A nearest-neighbor Mg<sub>Si</sub>–Ti<sub>Si</sub> pair in 4H-silicon carbide (P6<sub>3</sub>mc) (4H polytype, charge 0, spin 1, on the quasi-cubic site of Si and the quasi-cubic site of Si, about C1 symmetry, nucleus: C with 3 Si at 1.85 to 1.87 Å and 1 Mg at 2.14 Å, with the most spin) was studied in r2SCAN on HSE06 geometries (remark: the ground state is unsure; in a test radical the isotropic part was over 25% off the all-electron value), where its isotropic ¹³C hyperfine coupling a equals 34.4 MHz and its axial ¹³C hyperfine coupling b (A∥ = a + 2b) equals 22.4 MHz.